Computed values

1. Sb₂IBrF₄ [Pm, No. 6]: r²SCAN+rVV10 formation energy per atom -1.80 eV/atom
2. Sc₂Au [Pnma, No. 62]: DFT-PBEsol formation energy per atom -0.68 eV/atom